Calculated properties

HSE06 on r²SCAN geometries gives a Zn atom (bonded to 4 O at 1.87 to 2.17 Å) in amorphous In-Ga-Zn oxide (In:Ga:Zn = 2:1:2) (defect-free, quenched sample 6) (remark: such values missed their lab check; a learned potential made the glass) a nuclear quadrupole coupling constant C_Q of ⁶⁷Zn of 33.7 MHz. r²SCAN+rVV10 gives a surface O atom (bonded to 2 Ga, and to Zn of the adsorbate; 0.4 Å above the adsorbate-free surface's top heavy atom) beside reacted ZnEt2 (split into C2H5Zn (on Ga and O) and C2H5 (on Ga)) on bare (010) face of beta-Ga2O3 (at a coverage of 0.73/nm²) (remark: the surface is metastable, as it has a lower form; other products may be lower) a minimum O–Ga bond length of 1.86 Å, a longest O–Ga bond of 1.88 Å and a r(O_surf–Zn_ads) of 1.95 Å. transition-state theory on r²SCAN+rVV10 gives one NH3 molecule in OH-containing amorphous SiO2 (OH/Si molar ratio 1/6, cell composition Si36O75H6) (at one cell's bottleneck, in a ring of 11 Si and 11 O atoms, centred 2.21 Å from the nearest atom of the undisturbed glass, closest contact H to O 2.02 Å) (remark: not checked against measurements; the glass is a bond-switching model; a lower path may be missing; uncertain by an order of magnitude or more; a real film may be far more permeable) a common logarithm of that cell's permeation coefficient in mol/(m s Pa) for a dilute gas at 200 °C of -20.2 and a common logarithm of that cell's permeation coefficient in mol/(m s Pa) for a dilute gas at 400 °C of -18.8. DFT-LDA predicts that a parallel bilayer of CdI2-type ZnCl2 on GaS midway between AbbA BcA and AbbA CaB stacking (atomic planes listed from the bottom, A/B/C for anions, layers strained to share one in-plane unit cell) (remark: not checked against measurements) has an E_rel vs. AbbA BcA stacking of 10.77 meV per unit cell, a vdW gap d_vdW (atomic plane to atomic plane) of 3.139 Å and a potential step (top vacuum minus bottom vacuum) of 84.9 mV. transition-state theory on RPBE//r²SCAN+rVV10 gives the reaction O-H* + POCl3 → O-POCl2* + HCl (first ligand exchange) on α-cristobalite SiO2(101) with 4.9 single silanols per nm² (1.63 nm² cell) (remark: r2SCAN+rVV10 missed its lab check on barriers) a lg(r/s⁻¹) per vacant site for reaction from the gas phase at 100 °C and 1 Torr of -26.2, a lg(r/s⁻¹) per vacant site for reaction from the gas phase at 200 °C and 1 Torr of -20.7, a lg(r/s⁻¹) per vacant site for reaction from the gas phase at 300 °C and 1 Torr of -17.1 and a lg(r/s⁻¹) per vacant site for reaction from the gas phase at 400 °C and 1 Torr of -14.5. r²SCAN+rVV10 gives a slab model of the tetragonal HfO2 (110) surface (P42/nmc, free-standing, 8 cation layers) (pristine surface, indexed using lattice parameters 3.6, 3.6 and 5.2 Å) (remark: not checked against measurements; it may have no barrier to the lower form; only metastable) an average bond length in cation layer 7 from the surface with the higher vacuum level of 2.116 Å and an average bond length in cation layer 8 from the surface with the higher vacuum level of 2.055 Å. BEEF-vdW on rev-vdW-DF2 geometries gives an ordered monolayer of the sulfonic acid C6H6O3S (R-SO3H → RSO3* + H*, R = phenyl, H* on a surface anion) on bare SnO2(110) in the rutile structure (remark: not checked against measurements; sensitive to the slab's thickness; a small difference, which magnifies errors; at one density or more, not every molecule is bonded to the surface) a reaction energy ΔEr per molecule inserted into the monolayer (from 3.11 to 4.66 molecules/nm², negative if downhill) of -0.2 eV. optB88-vdW//rev-vdW-DF2 predicts that atomic Rh adsorbed on Al/Rh-terminated RhAl(110) precovered with 4.0 Al(CH3) per nm² (surface cell area 1.01 nm²) (remark: the same calculation in rev-vdW-DF2 missed its lab check on clean surfaces) has a formation energy relative to the Rh bulk phase of -0.57 eV and an E_ads − E_ads(clean surface), positive if weaker of -1.50 eV. HSE06 hybrid DFT gives Rh(Al) in α-alumina [R-3c, No. 167] (charge +2, spin 1, about C1 symmetry, nucleus: O with 3 Al at 1.88 to 2.03 Å and 1 Rh at 1.94 Å, 1.94 Å from the atom with the most spin) (remark: the sign means little, as η is near 1) a ¹⁷O NQCC of -5.57 MHz and an asymmetry of the EFG tensor of 0.92. r²SCAN on r²SCAN+rVV10 geometries gives a surface O atom (bonded to H and Al; accepting an H bond from O; level with the adsorbate-free surface's top heavy atom) beside intact adsorbed AlCl3 on OH/H2O-terminated AlN(0001) (3:1, one adsorbate on each top Al atom) (at a coverage of 1.00/nm²) (remark: the slab has an unscreened polarization field; the surface is metastable, as it has a lower form; a bond of the surface opens) a ground-state q_Bader(O) of -1.44 e and a Bader atomic charge q(O) in the core-hole final state, hole charge counted of -0.84 e. PBEsol + harmonic transition-state theory on rescaled r²SCAN geometries and vibrations gives I migration by the interstitial mechanism in RuSi [Pm-3m] (at rest I takes a site of Si and pushes that atom out, under 1 bar of I2, as if the solution stayed dilute and no compound formed) (remark: not checked against measurements; the small cell strains the interstitial, raising its energy; the small cell strains the saddle, raising its energy; one saddle of the network is mostly a move of host atoms, with an assumed prefactor) a common logarithm of the permeability coefficient in atoms per metre per second at 100 °C of -164.1, a common logarithm of the permeability coefficient in atoms per metre per second at 400 °C of -83.2 and a common logarithm of the permeability coefficient in atoms per metre per second at 800 °C of -45.7. DFT (PBEsol) gives the band of the scissor of NH2 bonded to Si (mixed with the scissor of NH2 bonded to Hf and Si; 3 modes per cell) at the reacting site after the step N-H* + HfCl4 → N-HfCl3* + HCl on amorphous Si3N4 slab bearing 4.3 NH2 and 4.3 NH per square nanometer of surface (cell area 1.2 nm²) (remark: such values missed their lab check in r2SCAN+rVV10; one small patch, and a learned potential made the glass; the product may have lower forms) a harmonic freq. (intensity-weighted avg.) of 1461 cm-1. r²SCAN+rVV10 predicts that Nb_6 on Ru(0001) with every fcc hollow filled by H (lowest-energy geometry found, no chemical reaction with the support) (remark: this method missed its lab check; a larger cell may hold a lower, longer shape; rests on an intact structure that is metastable against reacting with the surface) has an energy gain per atom on clustering of isolated adatoms (positive if clustering is favorable) of 0.28 eV, an energy required to detach a single atom from the cluster onto the bare surface as an isolated adatom of 0.87 eV, a formation energy per metal atom (reference: bulk metal) of 1.27 eV, a mean adsorption energy per atom relative to free atoms (positive = exothermic) of 5.49 eV, a reaction energy for dissociation into adsorbed fragments of 4 and 2 atoms of 1.74 eV and a reaction energy for dissociation into adsorbed fragments of 3 and 3 atoms of 1.90 eV. LAK on r²SCAN geometries gives an In atom (bonded to 5 O; 3.71 Å from the defect) at an O vacancy holding one H (charge -1; as H on metal; the missing O was bonded to 2 In and 2 Zn; nearest metals In at 1.6 Å, In at 2.0 Å, Zn at 2.1 Å, Zn at 3.2 Å and Zn at 3.5 Å) in a-In–Ga–Zn–O with cation ratio In:Ga:Zn = 5:1:3 (remark: such values missed their lab check, which had only other elements; a learned potential made the glass; metals trap two of the electrons, and in HSE06 such forms are almost never as stable as charge +1; the sign means little, as η is near 1) a ¹¹⁵In nuclear quadrupole coupling constant (C_Q) of 85 MHz. rev-vdW-DF2 gives the band of the antisymmetric Mo-F stretch of F bonded to Mo and Rh (the higher in wavenumber of 2 such; one mode per cell) at the reacting site after the step MoF6 → MoF5* + F* on bare Rh(111) (1.0 nm² cell) (remark: such values missed their lab check in r2SCAN+rVV10; the product may have lower forms) a vibrational frequency in the harmonic approximation of 496 cm-1. r²SCAN+rVV10 gives the reaction Ga(C2H5)3(g) → Ga(C2H5)2* + C2H5* (dissociative adsorption) at two atoms of one trimer (bare As and bare As) on clean GaAs(111)B-2×2 (1.66 nm² cell) (remark: this method missed its lab check on barriers) a transition-state energy relative to the adsorbed state of 1.32 eV, a TS energy vs. separated reactants of 0.52 eV and an energetic span of the reaction path (largest rise from any state to a later one) of 1.32 eV.